Li₂SScSe₃Y (Pm, #6) by r²SCAN → average distance d_avg from Se to the 6 nearest atoms 2.778 Å, average distance d_avg from S to the 6 nearest atoms 2.750 Å
A15 AuTa₃ (Pm-3n, #223), -0.5% biaxial strain in the (001) plane by r²SCAN → ρ_calc 17.50 g/cm^3, average nearest-neighbor distance ⟨dNN⟩ 2.672 Å, smallest first-neighbour distance of gold 2.899 Å, distance from gold to the furthest atom in its first coordination sphere 2.915 Å, strain perpendicular to the (001) plane 0.288 %